Calculations on Ni_{Cu} in tetragonal AlCuV2 (space group No. 123) (1 out of 8) with BEEF-vdW yield a substitutional energy of -0.5 eV.
In the lab, SeZn (F-43m) shows a surface energy of 0.6 J/m² ((110) face, fracture energy, fracture experiments). Calculations on a (11-20)-oriented surface of rhombohedral SeZn (space group No. 160) (6.0 Å slab) with HSE06 hybrid DFT yield a surface energy γ of 0.4 J/m2.
With r2SCAN+SOC, we obtain for neutral As_{Nb} (site 5 of 5) in triclinic As2Nb5P4Ta (space group No. 1) (48 atoms per supercell, pure elements as reference) (remark: doubtful: it includes the strain energy of another functional's geometry) an E_f of 4.5 eV.
Calculations on MgSbSe2I (space group C2/m) with HISS+SOC yield a computed VBM–CBM gap of 2.0 eV.